First-principles data

At the RPBE on rescaled rev-vdW-DF2 geometries level, Sb_Ti in C49-TiSi2(021) (Si termination, site depth 4.5 Å) (b the longest axis and a the shortest) (remark: the same calculation in rev-vdW-DF2 missed its lab check on pure metals; the real surface would probably be partly covered by its own adatoms; metastable, as a structure with a displaced host atom lies over 1 eV lower) shows a ΔE_sub (Sb from SbH3(g) − 3/2 H2(g), Ti to Ti(s)) of 4.43 eV.
At the r2SCAN+rVV10 on rescaled rev-vdW-DF2 geometries level, substitutional Hf replacing one Ti atom at a depth of 0.2 Å beneath the TiN(100) surface (remark: the same calculation in rev-vdW-DF2 missed its lab check on pure metals) shows a Hf_Ti defect formation energy with chemical potentials from solid Hf and solid Ti of -0.26 eV and an energy change on moving the impurity to this site from an equivalent site 4.2 Å below the surface of -0.47 eV.
According to r2SCAN+rVV10 on rescaled rev-vdW-DF2 geometries, a single Hf-for-Ti substitution 0.8 Å under the mixed Si–Ti termination of TiSi(210) (setting with a > c > b) (remark: the same calculation in rev-vdW-DF2 missed its lab check on pure metals) has a Hf_Ti defect formation energy with chemical potentials from solid Hf and solid Ti of -0.02 eV and an energy change on moving the impurity to this site from an equivalent site 5.1 Å below the surface of -0.10 eV.
At the RPBE on rescaled rev-vdW-DF2 geometries level, the N-terminated (10-11) surface of epsilon-phase TaN containing one Al-on-Ta point defect at a depth of 3.7 Å (remark: the same calculation in rev-vdW-DF2 missed its lab check on pure metals) shows an Al_Ta defect formation energy with chemical potentials from solid Al and solid Ta of 1.77 eV.
According to BEEF-vdW on rescaled rev-vdW-DF2 geometries, substitutional Rh at a site 2.1 Å below the Ru(0001) surface (remark: the same calculation in rev-vdW-DF2 missed its lab check on pure metals) has a Rh_Ru defect formation energy with chemical potentials from solid Rh and solid Ru of 0.16 eV and an energy change on moving the impurity to this site from an equivalent site 4.2 Å below the surface of 0.19 eV.
According to r2SCAN+rVV10 on rescaled rev-vdW-DF2 geometries, Mo/Si-terminated tetragonal MoSi2(110) with one Mo atom at 4.6 Å depth replaced by H (H at the vacancy edge, cost of creating the vacancy included) (remark: the same calculation in rev-vdW-DF2 missed its lab check on pure metals) has an E_f(H_Mo) with μ_H = ½ E(H2, g) and μ_Mo from bulk Mo of 4.60 eV.